{"compound": "PbTiF5", "space_group": "C2/c", "method": "r2SCAN+U", "energy of formation [eV per atom]": -3.20}